Task: estimate the r²SCAN+U result for cubic Fr2TlFeF6 (Fm-3m, cubic).
Answer: volume 20.1 Å³ per atom